PBEsol gives the band of the rock of CH3 bonded to Si (the 3rd highest in wavenumber of 3 such; one mode per cell) at the reacting site before the step O-SiMe3* + Al2Me6 → O-Al2Me5* + SiMe4 (earlier: SiMe3(NMe2) binds at O-H and loses NMe2 as HNMe2) on α-cristobalite SiO2(101) with 4.9 single silanols per nm² (1.6 nm² cell) (remark: not checked against measurements) an infrared intensity I⊥ (per cell, field perpendicular to the surface plane) of 1.6 km/mol.